compound	symmetry	system	theory	mean outward shift of the defect site's first shell of neighbours [Å]	largest shift of a host atom [Å]
HfZr2Cr2N5	C2/m, monoclinic	neutral v_N center (next to 2 Cr, 1 Hf and 3 Zr), 30 atoms/cell	DFT-PBEsol	0.053	0.100
ordered Hf0.5Ti0.5Ge0.25Si1.75	C2, monoclinic	neutral v_Si center (next to 3 Hf, 5 Si and 2 Ti), 24 atoms/cell	DFT (r2SCAN)	-0.009	0.072
ordered In0.25Al0.75P	R3m, rhombohedral	neutral In_P center (site 1 of 4), 32 atoms/cell	DFT (r2SCAN)	0.170	0.368
ordered Y3Sc0.5Al0.5N4	P2/m, monoclinic	neutral v_N center (site 1 of 4), 32 atoms/cell	DFT (r2SCAN)	0.105	0.293
Hf2TaS2Se4	P3m1, trigonal	neutral v_S center (next to 3 Ta), 36 atoms/cell	r2SCAN+D3(BJ)	0.432	0.471
Au12Cu3Zn	P4/mmm, tetragonal	neutral Cu_Au center (site 5 of 5), 32 atoms/cell	DFT (r2SCAN)	-0.058	0.233
MgPd4Sb	C2/m	neutral Pd vacancy (next to 3 Mg, 7 Pd and 2 Sb), 36-atom cell	DFT-PBEsol	-0.066	0.243
AgZn7Ga4	P-3m1, trigonal	neutral v_Ga center (site 2 of 2), 48 atoms/cell	DFT (r2SCAN)	-0.046	0.101
YCu4Zn2	I4/mmm, tetragonal	neutral Y_Cu center, 28 atoms/cell	DFT (r2SCAN)	0.166	0.469
Ca4Ni3Bi8	P-4m2, tetragonal	neutral v_Ca center (11-fold site), 30 atoms/cell	DFT (r2SCAN)	-0.204	0.913
ordered Mg0.25Cd0.5Hg0.25Te	I-42m, tetragonal	neutral Hg_Mg center, 40 atoms/cell	hybrid DFT (HSE06)	0.038	0.038
Ta2Mo3	I4/mmm, tetragonal	neutral v_Mo center (8-fold site), 25 atoms/cell	DFT (r2SCAN)	-0.053	0.054
Ge3SSeTe	P1	neutral S vacancy (site 1 of 2), 36-atom cell	hybrid DFT (HSE06)	-0.101	0.736
Hf3Ge	P1, triclinic	neutral v_Hf center (next to 4 Ge), 32 atoms/cell	DFT (r2SCAN)	-0.012	0.173
Co5Ni3Si4	Pm, monoclinic	neutral v_Ni center (site 2 of 3), 24 atoms/cell	DFT (r2SCAN)	-0.040	0.305
Mg3Sc4Al	P4/mmm, tetragonal	neutral Sc_Al center, 32 atoms/cell	DFT (r2SCAN)	0.083	0.093